DFT results

B$_6$Ba$_7$HfO$_{18}$ (space group R-3) by HSE06 hybrid DFT -> calculated smallest valence-to-conduction band separation at the same k-point 6.06 eV, calculated E$_g$^SOC 6.00 eV, calculated min. direct gap (incl. SOC) 6.06 eV
CuCrHfSe4 (space group Imma) by r2SCAN meta-GGA -> Cr spin moment magnitude (with SOC) 2.95 μB
C$_{12}$H$_{14}$Br$_2$N$_2$Zn (space group C2/c) by r2SCAN+rVV10 -> electron effective mass along the b axis 1.6 m₀, conduction-band effective mass at 18° from the c axis 6.7 m₀, electron effective mass m* along a direction tilted 18° from the reciprocal axis a* 12 m₀
CaInZn$_2$ (space group Pmma) by r2SCAN meta-GGA -> bare plasma frequency ω$_{pl}$ 5.33 eV, RMS Fermi velocity 8.34 ×10⁵ m/s, figure of merit ρ$_{0λ}$ 15.2 ×10⁻¹⁶ Ω m², smallest intraband plasma frequency 4.91 eV, plasma frequency along the direction where it is highest 5.62 eV, best-axis ρλ 13.9 ×10⁻¹⁶ Ω m²
ZrTi5Ru6 (space group Immm) by r2SCAN meta-GGA -> bare plasma frequency ω$_{pl}$ 3.78 eV, RMS Fermi velocity 6.13 ×10⁵ m/s, figure of merit ρ$_{0λ}$ 23.0 ×10⁻¹⁶ Ω m², smallest intraband plasma frequency 3.55 eV, plasma frequency along the direction where it is highest 3.93 eV, best-axis ρλ 21.7 ×10⁻¹⁶ Ω m²
Ba$_3$O$_6$Se (space group R-3) by r2SCAN meta-GGA -> K/μ 4.18, longitudinal sound velocity 4.77 km s⁻¹, shear wave velocity 2.03 km s⁻¹, mean acoustic wave velocity 2.30 km s⁻¹, θ$_D$ 272 K, minimum phonon thermal conductivity 0.78 W m⁻¹ K⁻¹
AgCl$_8$H$_2$Sb (space group C2/m) by r2SCAN+rVV10 -> n-type DOS effective mass 2.8 m₀, N$_C$ (300 K) 1.2e+20 cm⁻³, energy separation to the next conduction band 3.37 eV, hole effective mass 1.8 m₀, hole density-of-states effective mass 6.3 m₀, effective density of states in the valence band at room temperature 3.9e+20 cm⁻³
BaIn$_4$Pd$_2$Sr (space group Amm2) by r2SCAN meta-GGA -> interband ε$_2$ at 0.5 eV 51, interband ε$_2$ at 0.75 eV 36, interband ε$_2$ at 1 eV 34, interband ε$_2$ at 1.25 eV 26, interband ε$_2$ at 1.5 eV 17, interband ε$_2$ at 2 eV 16
Al$_3$Ga$_7$ (space group C2/m) by r2SCAN meta-GGA -> Ga 4s projected DOS at the Fermi level (states/eV per Ga atom) 0.12, Ga 4p projected DOS at the Fermi level (states/eV per Ga atom) 0.24, Al 3p projected DOS at the Fermi level (states/eV per Al atom) 0.22
Ir$_2$Ti (space group C2/m) by r2SCAN meta-GGA -> ρ × λ (worst axis) 19.1 ×10⁻¹⁶ Ω m²
Ag$_3$F$_6$Rh (space group P2$_1$/c) by r2SCAN meta-GGA -> shear elastic modulus 8.3 GPa, Young's modulus 23.7 GPa, Poisson ratio 0.43, volumetric mass density 6.38 g/cm³, bulk modulus under hydrostatic loading 50.7 GPa, universal anisotropy factor A$_U$ 2.2
CaLaIn4 (space group F-43m) by r2SCAN meta-GGA -> real part of the dielectric function at 633 nm -7.2, absorptive part ε$_2$ of the complex permittivity for 633 nm light 19